First-principles data

r²SCAN+rVV10 predicts that La2SnSe4 (I-42d) has a volume per atom of 26.6 Å³ per atom. r²SCAN gives K2Sr(O2)2 (P6_3/mmc) a volume per atom of 15.9 Å³ per atom.